* AlN (wurtzite), Zr content 6.25% of cation sites, compensating cation vacancies 2.08% of cation sites, (0001) film at 0% biaxial strain, one quasi-random Al44Zr3N48 cell, lowest unconstrained path found for polarization reversal in 48 formula units: r2SCAN+rVV10 volume per cation at the transition state 21.45 Å3, transition-state c/a ratio 1.586, calculated E_gap (at the transition state) 2.59 eV